Computed values

interstitial H in amorphous In2O3 (in cells of 150 atoms), q = +1, hydroxyl site: O coordinated by In (2.12 Å), In (2.16 Å), In (2.41 Å), next O 1.5 Å away from H by r2SCAN meta-GGA (remark: a learned potential made the glass; this method's wavenumbers just missed their lab check) -> harmonic O-H stretching frequency 2666 cm⁻¹, bond length d(O-H) 1.016 Å, QB(H) 0.63 e